First-principles data

| formula | symmetry | method | remark | enthalpy of formation [eV/atom] | measured |
|---|---|---|---|---|---|
| CaZnOS | P63mc | r2SCAN | - | -2.11 | - |
| SbGa3NAs3 | Pm | WC | doubtful: it includes the strain energy of another functional's geometry | 0.00 | - |
| Hf2SnS4Se2 | Cm | vdW-DF-C09 | doubtful: it includes the strain energy of another functional's geometry | -1.27 | - |
| Nb4B2SnTe | P-6m2 | SOGGA | - | -0.54 | - |
| Ti2NiHfSi4 | Pm | PBEsol | - | -0.60 | - |
| GaIn2Sc2La | I4/mmm | PBEsol | - | -0.52 | - |
| TaTi3 | Cmcm | r2SCAN | - | 0.06 | - |
| ordered Sn0.4Si0.6 | R-3m | PBEsol | - | 0.14 | - |
| HfZr2NbN4 | P3m1 | N12 | - | -1.49 | - |
| In3Pd2Cu | P4/mmm | SG4 | - | -0.35 | - |
| ZnHg3CdS5 | R3m | SCAN+rVV10 | - | -0.44 | - |
| Ca2AgSn | Fm-3m | PBEsol | - | -0.54 | - |
| LaThSe4Cl4 | C2 | r²SCAN+D3(BJ) | - | -1.86 | - |
| InZnGe3 | Cm | OFR2 | - | 0.21 | - |
| Ga2AlNSb2 | Imm2 | PET-MAD-S 1.6 (machine-learned potential) | - | -0.20 | - |
| TiHf2Se6 | R-3 | optB86b-vdW | doubtful: it includes the strain energy of another functional's geometry | -1.27 | - |
| K2InI5 | C2 | AM05 | - | -1.07 | - |
| PbMg4SeTe4 | I4/mmm | SCAN | doubtful: it includes the strain energy of another functional's geometry | -0.85 | - |
| η-AuSn4 | Ccce | BEEF-vdW | - | -0.03 | AuSn4 (phase not stated): formation enthalpy = -9.25 kcal/mol (298.15 K) |
| Cr3Si | Pm-3n | LDA | - | -0.40 | formation enthalpy = -30 kcal/mol (298 K) |
| CuNiMg2 | P4/mmm | RPA@r²SCAN | - | -0.10 | - |
| BiSr2LiO | P4/mmm | PBEsol | - | -1.60 | - |
| Al3GaSbAs3 | P3m1 | r2SCAN | - | -0.45 | - |
| LaZnSn2 | P4/nmm | r2SCAN | - | -0.55 | - |